{"formula": "indium gallium nitride In5GaN6", "sg": "Cm", "case": "+1.6% uniaxial strain along [001], other dimensions held", "xc": "MACE-MPA-0 (machine-learned potential)", "energy difference ΔE with respect to the unstrained lattice [meV atom⁻¹]": 2.278, "longitudinal stress in uniaxial tension (+) or compression (−) [GPa]": 2.955}